First-principles data

r2SCAN meta-GGA run on Na3AgSn2O6 in C2/m finished: ρ = 5.68 g/cc, energy above the convex hull of competing phases = 40 meV atom⁻¹, E_coh = 4.13 eV per atom
r2SCAN+rVV10 run on monoclinic RbKI2O4F4 in P21 finished: ρ = 4.16 g/cc, energy above the convex hull of competing phases = 6 meV atom⁻¹, E_coh = 3.22 eV per atom
r2SCAN meta-GGA run on tetragonal LiMgSb in P42/mmc finished: ρ = 3.50 g/cc, energy above the convex hull of competing phases = 40 meV atom⁻¹, E_coh = 2.61 eV per atom
r2SCAN meta-GGA run on orthorhombic Ba2Mg2SnN4 in Ibam finished: ρ = 5.45 g/cc, energy above the convex hull of competing phases = 158 meV atom⁻¹, E_coh = 3.94 eV per atom
r2SCAN meta-GGA run on trigonal MgAl2Te2S2 in P-3m1 finished: ρ = 3.50 g/cc, energy above the convex hull of competing phases = 5 meV atom⁻¹, E_coh = 3.82 eV per atom
r2SCAN meta-GGA run on trigonal Zr2O in P-3m1 finished: ρ = 6.84 g/cc, energy above the convex hull of competing phases = 74 meV atom⁻¹, total DOS at the Fermi energy = 0.29 per eV per atom
r2SCAN meta-GGA run on hexagonal YPt3H3 in P63/mmc finished: ρ = 13.17 g/cc, energy above the convex hull of competing phases = 112 meV atom⁻¹, E_coh = 4.53 eV per atom, total DOS at the Fermi energy = 0.125 per eV per atom
rev-vdW-DF2 run on α-TiNBr in Pmmn finished: ρ = 4.28 g/cc, energy above the convex hull of competing phases = -28 meV atom⁻¹
r2SCAN meta-GGA run on rhombohedral KAgBi2S4 in R-3m finished: ρ = 5.83 g/cc, energy above the convex hull of competing phases = 11 meV atom⁻¹, E_coh = 3.12 eV per atom
r2SCAN meta-GGA run on rhombohedral DyThN2 in R-3m finished: ρ = 10.97 g/cc, energy above the convex hull of competing phases = 30 meV atom⁻¹, total DOS at the Fermi energy = 0.26 per eV per atom
r2SCAN+U+rVV10 run on MnBr2 in P-3m1 finished: ρ = 4.42 g/cc; vs experiment: density 4.385 g/cm³ (CdI2 type, 298 K, pycnometry in toluene)
HSE06+D3 run on hexagonal CaH2 in P63/mmc finished: ρ = 1.90 g/cc, energy above the convex hull of competing phases = 277 meV atom⁻¹; vs experiment: CaH2 (orthorhombic, Pnma): density 1.9 g/cm³ (calculated from unit cell)